{"compound": "Tl2CeBr5", "space_group": "Pnma", "method": "r²SCAN+U", "shortest Ce–Br bond length [Å]": 2.95, "shortest Tl–Br bond length [Å]": 3.35}
{"compound": "CaAs", "space_group": "P-62m", "method": "r²SCAN + spin-orbit coupling", "remark": "The undoped crystal's own electrons and holes change the coefficient by 10 μV/K or more up to 10¹⁹ per cm³ at 300 K, up to 10²⁰ at 600 K and up to 10²⁰ at 900 K, and the second set's often at heavier doping and lower temperature too. Those values, of which some even have their sign reversed, hang on the gap, and on giving electrons and holes the same relaxation time. r2SCAN can close a real gap. HSE06 gives these bands a gap of 0.27 eV", "intrinsic conductivity per unit relaxation time (σ/τ) at T = 300 K [×10¹⁸ per Ω m s]": 1.7, "intrinsic conductivity per unit relaxation time (σ/τ) at T = 600 K [×10¹⁸ per Ω m s]": 5.2, "intrinsic conductivity per unit relaxation time (σ/τ) at T = 900 K [×10¹⁸ per Ω m s]": 10}
{"compound": "La2ScVS6", "space_group": "P2_1/c", "method": "r2SCAN meta-GGA", "La root mean square displacement (1D RMSD) at 0 K [Å]": 0.039, "Sc root mean square displacement (1D RMSD) at 0 K [Å]": 0.046, "V root mean square displacement (1D RMSD) at 0 K [Å]": 0.044, "S root mean square displacement (1D RMSD) at 0 K [Å]": 0.052}
{"compound": "PdSn4", "space_group": "Ccce", "system": "for T = 300 K", "method": "r2SCAN meta-GGA", "cubic anharmonic force as a percentage of the harmonic force at classical thermal displacements": 27, "% of heat-carrying phonon scattering from 4ph processes": 10, "wave-like tunneling share of κ_L in percent": 8}
{"compound": "CuTa2F12", "space_group": "P-1", "method": "r²SCAN+rVV10", "cohesive energy per atom with spin-orbit coupling (SOC) [eV/atom]": 5.22}
{"compound": "palladium cobaltate delafossite", "method": "r²SCAN+U", "average linear CTE at 100 K [×10⁻⁶ K⁻¹]": 2.3, "average linear CTE at 200 K [×10⁻⁶ K⁻¹]": 4.4, "average linear CTE at 300 K [×10⁻⁶ K⁻¹]": 5.9, "average linear CTE at 400 K [×10⁻⁶ K⁻¹]": 6.8, "average linear CTE at 500 K [×10⁻⁶ K⁻¹]": 7.3, "average linear CTE at 700 K [×10⁻⁶ K⁻¹]": 7.8}
{"compound": "CuAu-ordered copper indium sulfide", "space_group": "P-4m2", "system": "electrons", "method": "r²SCAN + spin-orbit coupling", "remark": "The undoped crystal's own electrons and holes change the coefficient by 10 μV/K or more up to 10¹⁸ per cm³ at 600 K and up to 10¹⁹ at 900 K, and the second set's often at heavier doping and lower temperature too. Those values hang on the gap, and on giving electrons and holes the same relaxation time. r2SCAN usually makes a gap too narrow. HSE06 gives these bands a gap of 1.12 eV", "(S²σ/τ)_max at T = 900 K subject to abs(S) ≥ 100 μV/K [×10¹⁰ W/(m K² s)]": 6.2}
{"compound": "sodium triphosphate", "space_group": "C2/c", "method": "r2SCAN meta-GGA", "electron Fröhlich coupling constant": 4.63, "binding energy of the electron polaron [meV]": 195, "polaron effective mass m*_p (electron) [m0]": 1.7, "mean polar LO phonon energy [meV]": 39}
{"compound": "Ba3CaFe2O9", "space_group": "P6_3/mmc", "method": "r²SCAN+U", "Ba root mean square displacement (1D RMSD) at 298 K [Å]": 0.088, "Ca root mean square displacement (1D RMSD) at 298 K [Å]": 0.068, "Fe root mean square displacement (1D RMSD) at 298 K [Å]": 0.061, "O root mean square displacement (1D RMSD) at 298 K [Å]": 0.092}
{"compound": "HgCd3S4", "space_group": "P-43m", "method": "r²SCAN+rVV10 and r²SCAN", "centre of the most intense infrared absorption band [1/cm]": 218, "absolute infrared intensity of the most intense band [km/mol]": 2323, "total integrated IR intensity [km/mol]": 2452, "maximum polar LO phonon wavenumber [1/cm]": 289}
{"compound": "B6P", "space_group": "R-3m", "method": "r2SCAN meta-GGA", "fixed-lattice dE_VBM/dT at 300 K [meV/K]": 0.09, "zero-point renormalization of the valence band maximum at fixed lattice parameters [meV]": 79, "valence band edge shift at 300 K (fixed lattice) [meV]": 89}
{"compound": "Sc2OSe2", "space_group": "C2/m", "system": "electrons", "method": "HSE06 + spin-orbit coupling", "600 K Seebeck coefficient when doped to 1e+18 carriers per cubic centimeter [μV K⁻¹]": -621, "600 K Seebeck coefficient when doped to 1e+19 carriers per cubic centimeter [μV K⁻¹]": -423, "600 K Seebeck coefficient when doped to 1e+20 carriers per cubic centimeter [μV K⁻¹]": -230, "600 K Seebeck coefficient when doped to 1e+21 carriers per cubic centimeter [μV K⁻¹]": -73}
{"compound": "Ba3In2As4", "space_group": "C2/c", "method": "r²SCAN+rVV10", "phonon cut-off frequency ν_max [1/cm]": 219, "highest long-wavelength LO phonon frequency ω_LO [1/cm]": 219, "average phonon frequency ⟨ω⟩ [1/cm]": 113, "Debye temperature Θ_D based on the mean phonon frequency ⟨ω⟩ [K]": 217, "largest phonon band gap [1/cm]": 0, "zero-point energy (ZPE) [meV atom⁻¹]": 21.0}
{"compound": "Ba4Ta2O9", "space_group": "P63/m", "method": "HSE06 hybrid DFT", "ε_∞": 3.46, "optical refractive index": 1.86, "Δn": 0.102, "below-bandgap Fresnel reflectance": 0.091, "α_e [Å³ per formula unit]": 28.6}
{"compound": "BiCuOTe", "space_group": "P4/nmm", "system": "holes", "method": "HSE06 + spin-orbit coupling", "900 K Seebeck coefficient when doped to 1e+18 carriers per cubic centimeter [μV K⁻¹]": -40, "900 K Seebeck coefficient when doped to 1e+19 carriers per cubic centimeter [μV K⁻¹]": -10, "900 K Seebeck coefficient when doped to 1e+20 carriers per cubic centimeter [μV K⁻¹]": 190, "900 K Seebeck coefficient when doped to 1e+21 carriers per cubic centimeter [μV K⁻¹]": 128}
{"compound": "ramsdellite TiO2", "space_group": "Pnma", "method": "r2SCAN meta-GGA", "electron Fröhlich coupling constant": 3.30, "binding energy of the electron polaron [meV]": 302, "polaron effective mass m*_p (electron) [m0]": 6.2, "Fröhlich coupling constant α for holes": 3.05, "hole-polaron binding energy E_b [meV]": 282, "mean polar LO phonon energy [meV]": 88}